DFT results

[rev-vdW-DF2] CH3NH2* → CH3* + NH2* on Cu(111) (remark: this method missed its lab check): energy barrier for the surface reaction from the adsorbed initial state = 2.25 eV, energy of the activated complex relative to the reactant in the gas phase = 1.42 eV
[rev-vdW-DF2] reaction Ru(EtCp)(dmpd)* → Ru(CH3C(CH)CHC(CH2)CH3)(EtCp)* + H* on Ru(0001) precovered with 10.1 H per nm², 1.59 nm² cell, dmpd: 2,4-dimethylpentadienyl (remark: this method missed its lab check on clean surfaces' barriers; the search may have missed a lower arrangement of the layer): energy barrier for the surface reaction from the adsorbed initial state = 0.65 eV, change in transition-state energy from the clean surface, with both energies relative to the gas = 0.46 eV
[HSE06] GaP, lithium atom occupying a gallium lattice site (LiGa), lowest-energy configuration for each charge state (remark: not checked against measurements): change in defect formation energy at -1.5% volumetric strain under hydrostatic deformation, charge state -1, Fermi level at the VBM = 8 meV, change in defect formation energy at +1.5% volumetric strain under hydrostatic deformation, charge state -1, Fermi level at the VBM = -16 meV, E_f(ε) − E_f(0) for charge state q = -1 with E_F at the VBM, biaxial strain ε = -2% in the (001) plane, most favorable orientation = -131 meV, E_f(ε) − E_f(0) for charge state q = -1 with E_F at the VBM, biaxial strain ε = +2% in the (001) plane, most favorable orientation = -197 meV, formation enthalpy change of the defect in charge state -1 with uniaxial loading along [110] to -1% strain, preferred orientation, Fermi energy at the valence-band edge = -86 meV, formation enthalpy change of the defect in charge state -1 with uniaxial loading along [110] to +1% strain, preferred orientation, Fermi energy at the valence-band edge = -60 meV
[r²SCAN] amorphous InGaZnO4, O atom (bonded to 2 In and 1 Zn; 3.60 Å from the defect) at interstitial H (charge -1; as a hydroxyl; nearest metals Zn at 2.2 Å, Zn at 2.4 Å, In at 2.8 Å, Ga at 2.9 Å and Zn at 3.1 Å) (remark: not checked against measurements; a learned potential made the glass; metals trap two of the electrons, and in HSE06 such forms are almost never as stable as charge +1; includes a lasting rearrangement of the glass; without the cell's charged background, about 0.2 eV higher per unit of positive charge; with the core hole its sign may differ): initial-state contribution to the O 1s binding energy shift from the average over O atoms in the defect-free film = -0.60 eV, O 1s binding energy shift without final-state effects, relative to the same atom in the absence of the defect = 0.02 eV
[rev-vdW-DF2] NiI2* -> NiI* + I* on δ-Ni2Si(100) with Ni termination, in the b < a < c setting (remark: this method missed its lab check; no saddle, as the path falls straight to the products; the top lies below the separated reactants or products): energy barrier of the proposed pathway from the adsorbed reactant = -0.10 eV
[rev-vdW-DF2 on r2SCAN+rVV10 geometries] amorphous Ta2O5, reaction Ta-O + H2 → Ta-H + H-O of one molecule with one Ta-O bond, mean over 3 typical bonds (remark: barely checked against measurements; a learned potential made the glass; probably about 0.2 eV too low, to judge by coupled cluster on molecules; the search is unsure in glasses with a metal; reducing the cations instead may be far more favourable; at some sites the attacked bond doesn't fully break; the search may have missed a lower form; at some sites a higher saddle may lie on the way): energy of the activated complex relative to the free gas and the bare glass = 1.93 eV
[rev-vdW-DF2//r2SCAN+rVV10] GaN(0001) surface with spectator H adatoms away from the reaction site, reaction InCH3(g) + NH2* → NH(InH(CH3))* (insertion in a surface bond) at a surface Ga atom, θ(H) = 3/4, H adsorbed on a neighbouring Ga atom, in-plane cell area 1.05 nm² (remark: not checked against measurements; the surface rearranged as it relaxed): barrier height referenced to the adsorbed state = 2.90 eV, E_TS relative to separated reactants = 0.57 eV, barrier for the reverse reaction = 1.67 eV
[PBE0-D3(BJ)/SMD//B3LYP-D4] aqueous-phase H3PO4 attack cleaving the B–O linkage of a B(OH)F-OSi(OH)3 cluster representing borosilicate glass, 3 extra explicit H2O, [etchant] = 1 M, associative alternative to the lowest pathway found (remark: this method missed its lab check): ΔG‡ at 25 °C (maximum rise in G from the reactants or any prior minimum) = 50.9 kJ/mol
[harmonic transition-state theory on optB88-vdW//rev-vdW-DF2] elementary step SiCl3F* + * → SiCl2F* + Cl* on tetragonal WSi2(112) with Si termination (remark: the same calculation in rev-vdW-DF2 missed its lab check on barriers; DFT didn't follow the whole path; the saddle is mainly another motion than the bond's breaking): log10 of the forward rate constant in s⁻¹ at 200 °C = 8.7, log10 of the forward rate constant in s⁻¹ at 300 °C = 9.3, log10 of the forward rate constant in s⁻¹ at 400 °C = 9.7, 300 °C reverse rate constant per site at unit coverages, log10(k/s⁻¹) = -2.9, log10 of the reaction probability per incident gas molecule at 300 °C = -2.8
[PBEsol] hexagonal WAl5 (space group #182), nitrogen in an interstitial position (N_i) (remark: not checked against measurements): relative formation energy of N (most stable site = 0) under extreme Al-rich conditions, at which a native defect forms at no energy cost = 0.00 eV, relative formation energy of N (most stable site = 0) under extreme W-rich conditions, at which a native defect forms at no energy cost = 0.00 eV, defect formation energy relative to the lowest-energy N site, with chemical potentials halfway between their extremes = 0.00 eV
[r²SCAN] monoclinic (P21/c) ZrO2 with Sm on 12.5% of the cation sites and compensating vacancies on 3.12% of the O sites, stress-free, one quasi-random Zr28Sm4O62 cell (remark: not checked against measurements; a more distorted form of the stress-free polar phase is lower): energy relative to the polar orthorhombic Pca2_1 phase = -34.1 meV per formula unit
[r2SCAN on r2SCAN+rVV10 geometries] clean RuAl(110) slab, Cl atom (bonded to Al and 2 Ru of the surface; one of 2 alike) of reacted WCl5 (split into Cl3W (on Al and Ru) and 2 × Cl (on Al and Ru)), surface coverage 1.00 nm⁻² (remark: other products may be lower): Cl Bader charge (ground state) = -0.64 e, Q_Bader of Cl (final state, incl. core-hole charge) = -0.11 e, increase in the adsorbate's Bader electron population with the core hole (an overestimate of the charge transfer) = 0.57
[r²SCAN] hafnon (HfSiO4), hydrogen–nitrogen complex (H_i–N_O), charge 0, C1 symmetry, atom: the defect's H, with 1 N and 1 Hf as neighbours: largest principal self-force constant with all other atoms frozen = 39.5 eV/Å², self-force constant along the middle principal axis with the rest of the lattice frozen = 4.58 eV/Å², smallest eigenvalue of the on-site force-constant matrix with all other atoms held fixed = 2.10 eV/Å², harmonic zero-point energy difference (H minus D) = 91 meV
[PBE0-D3(BJ)//ωB97X-D3(BJ)] gaseous Cu(acac)(NH3), name: (acetylacetonato)(ammine)copper (remark: not checked against measurements; the double hybrid and the other functionals disagree): vertical ionization potential = 6.76 eV, ionization energy (adiabatic) = 6.35 eV
[r²SCAN] amorphous multicomponent oxide with In, Ga and Zn cations in a mole ratio of 4:1:1, O atom (neighbours Ga at 1.96 Å (which has 5 O), In at 2.19 Å (6 O), In at 2.19 Å (5 O), In at 2.32 Å (7 O); 3.99 Å from the defect) at an O vacancy holding one H (charge -1; as H on metal; the missing O was bonded to 3 In and 1 Zn; nearest metals Ga at 1.7 Å, In at 1.7 Å, In at 2.5 Å, In at 2.9 Å and Zn at 3.2 Å) (remark: not checked against measurements; a learned potential made the glass; metals trap two of the electrons, and in HSE06 such forms are almost never as stable as charge +1; without the cell's charged background, about 0.2 eV higher per unit of positive charge; with the core hole its sign may differ): initial-state contribution to the O 1s binding energy shift from the average over O atoms in the defect-free film = -0.42 eV, O 1s binding energy shift without final-state effects, relative to the same atom in the absence of the defect = -0.53 eV
[PBEsol on r2SCAN+rVV10 geometries] free-standing ZrO2 slab (parent phase: polar orthorhombic Pca21, orientation: (001), cation layers: 8), polar axis [001], clean surfaces, cell relaxed in plane, unrelaxed areas, surfaces named by the polarization before relaxation (remark: not checked against measurements): bulk energy difference ΔE, parent phase minus monoclinic (P21/c) phase = 52.3 meV per cation